DFT results

At the PBEsol level, LuTaSe4 (P2/c) (-3% uniaxial strain along [010]) shows a strain energy of 4.961 meV per atom and a uniaxial stress (tension positive) of -2.260 GPa.

According to PET-OMat-S (machine-learned potential), tetragonal Pd5Sn7 (I4mm, tetragonal) (-3% uniaxial strain along [100]) has a strain energy of 5.368 meV per atom and a uniaxial stress (tension positive) of -2.659 GPa.